Computed values

* zinc-blende AlAs (space group F-43m), Ge on As's site, charge -1, no free-carrier scattering, 1e20 defects/cm³: HSE06 (partly with r2SCAN force constants) + T-matrix and Boltzmann transport (remark: the same calculation in r2SCAN missed its lab check on dopants that give free carriers; the defect's scattering is probably a little low; the change in the bonds probably reaches beyond the atoms calculated) average phonon-defect scattering rate at 0.5 THz 0.0014 ns⁻¹, average phonon-defect scattering rate at 1 THz 0.025 ns⁻¹, average phonon-defect scattering rate at 1.5 THz 0.14 ns⁻¹, average phonon-defect scattering rate at 2 THz 0.69 ns⁻¹, average phonon-defect scattering rate at 3 THz 18 ns⁻¹, average phonon-defect scattering rate at 4 THz 13 ns⁻¹
* sinoite (Si2ON2), Ni interstitial: r2SCAN with HSE06 band edges (remark: a lower state may be missing; less sure for a partly filled d or f shell; the host's gap may be too narrow) transition level ε(1+/0) measured from the VBM 3.77 eV, transition level ε(1+/0) measured down from the CBM 2.85 eV
* oxygen vacancy near the a-Al2O3/a-InGaZnO4 interface, 1.2 Å into the amorphous Al2O3 from interface 1, total charge +2, reaction: H in the O vacancy + H on a nearby anion → the vacancy + H2: HSE06 + transition-state theory with a kT/h prefactor (remark: one path at one site in one model; may include a change elsewhere in the stack; not checked against measurements) log₁₀ of the forward reaction rate (s⁻¹) including zero-point energy at 125 °C -0.2, log₁₀ of the forward reaction rate (s⁻¹) including zero-point energy at 400 °C 5.4
* atomic N on the Si-terminated C54-TiSi2(111) surface, axes a < b < c, the most weakly bound atom of an adsorbed layer of 4.4 N atoms/nm² (3 per cell), with the others left on the surface, most stable site: rev-vdW-DF2 (remark: the clean surface is partly reconstructed) magnitude of the largest host-atom displacement from all N in the simulation cell 0.65 angstrom, energy needed to deform the host lattice to accommodate all N atoms in the cell 1.27 eV
* the reaction cyclo[C(CH2CH3)(SiCl)CHCHCHCH]* → (EtCp)* + SiCl* on Si-terminated CoSi2(111): rev-vdW-DF2 (remark: not checked against measurements) surface reaction energy ΔE, each adsorbate in its own cell -0.22 eV
* beryllium- and germanium-codoped wurtzite AlN, with 4.17% and 4.17% of cation sites occupied, respectively, stress-free, Al44Be2Ge2N48 SQS supercell, one configuration, monodomain: DFT (LDA) (remark: not checked against measurements) piezoelectric stress coefficient e33 1.59 C/m², piezoelectric stress coefficient e31 -0.64 C/m², piezoelectric stress coefficient e15 -0.34 C/m², thin-film piezoelectric stress constant e31,f (clamped) -1.11 C/m²
* a-In–Ga–Zn–O with cation ratio In:Ga:Zn = 1:1:2, O atom (bonded to 1 Ga and 2 Zn; 2.00 Å from the defect) at an O vacancy holding two H (charge +2; as one H on metal and a hydroxyl; the missing O was bonded to 3 In and 1 Zn; nearest metals Zn at 1.9 Å, In at 2.0 Å, In at 2.3 Å, In at 2.9 Å and Zn at 3.7 Å): HSE06 on r2SCAN geometries (remark: such values missed their lab check; a learned potential made the glass) ¹⁷O quadrupolar coupling constant C_Q -4.27 MHz
* gaseous Zr(NEt2), name: (diethylamido)zirconium: ωB97M-V//ωB97X-D3(BJ) (remark: not checked against measurements) negative-ion vertical detachment energy 0.52 eV
* substitutional Al on the W site in amorphous W2C, sample mean, one value per site: DFT (r2SCAN) (remark: a learned potential made the glass) Bader charge on the Al atom 2.08 e, V_Bader(Al) 5.4 Å3, atomic magnetic moment of Al 0.0 μ_B, distance between Al and the closest atom 2.14 angstrom
* a-In–Ga–Zn–O with cation ratio In:Ga:Zn = 4:2:3, O atom (bonded to 1 In, 1 Ga and 1 Zn; 2.93 Å from the defect) at an O vacancy holding one H (charge -1; as H on metal; the missing O was bonded to 1 In, 1 Ga and 1 Zn; nearest metals Zn at 1.8 Å, In at 1.8 Å, In at 2.8 Å, In at 2.9 Å and Ga at 3.1 Å): DFT (r2SCAN) (remark: such values missed their lab check; a learned potential made the glass; metals trap two of the electrons, and in HSE06 such forms are almost never as stable as charge +1) ¹⁷O quadrupolar coupling constant C_Q 5.94 MHz, asymmetry ηQ of the quadrupole coupling tensor 0.63
* dissociation of adsorbed CH3C(O)2CHC(CH)O into adsorbed CH3C(O)2CHC(C)O and H on Ru(10-11): optB88-vdW//rev-vdW-DF2 (remark: the same calculation in rev-vdW-DF2 missed its lab check) activation energy from the adsorbed reactant 0.54 eV
* calcium- and germanium-codoped wurtzite AlN, with 8.33% and 8.33% of cation sites occupied, respectively, stress-free, Al40Ca4Ge4N48 SQS supercell, one configuration, monodomain: hybrid DFT (HSE06) (remark: the same calculation in r2SCAN+rVV10 missed its lab check) d33 6.0 pm/V, d31 -2.5 pm/V, d15 -3.6 pm/V, effective piezoelectric coefficient d33,f of a clamped film along c 4.36 pm/V
* a-InZnO (In:Zn = 5:1), nearest metal to an H on metal at an O vacancy holding one H (charge +1): HSE06 ΔSCF on r2SCAN geometries (remark: not checked against measurements; a learned potential made the glass; without the cell's charged background, about 0.2 eV higher per unit of positive charge) mean In 3d core-level binding-energy shift over 4 In sites (relative to the In mean in the defect-free film) 0.26 eV, lowest In 3d chemical shift from the mean indium binding energy in the defect-free film (4 sites where the atom is indium) -0.25 eV, In 3d BE shift vs. the defect-free film's In mean (highest of 4 sites occupied by In) 0.46 eV
* amorphous HfO2 with 6.7 F per nm², reaction HfI3* + F* + HI(g) → HfI4* + HF(g) at a top Hf atom (originally bonded to 5 F and 1 O), 1.19 nm² cell: RPBE//r2SCAN+rVV10 (remark: not checked against measurements; a state may be metastable; one patch of a glass that a learned potential made; the surface is metastable, as it has a lower form) reaction energy of the ligand's uptake 0.53 eV
* clean Mo(110), reaction EtSH → C2H5S* + H* (by C-H scission; EtSH = ethanethiol), lateral cell area 1.12 nm², under 10 Pa of gas: transition-state theory on optB88-vdW//r2SCAN+rVV10 (remark: r2SCAN+rVV10 missed its lab check on sticking probabilities; with estimated vibrations) log10 of the first-order rate constant for reaction of the adsorbed species, in s⁻¹, at 250 °C 6.3
* O substituted for one Mo atom 2.3 Å beneath the Mo/Si-terminated tetragonal MoSi2(110) surface, O shifts off the site during geometry optimization: rev-vdW-DF2 (remark: this method missed its lab check on pure metals) E_sub (O from H2O(g) − H2(g), Mo to Mo(s)) 3.40 eV, seg. energy (ref. like site at depth 4.6 Å, negative favors this site) -0.31 eV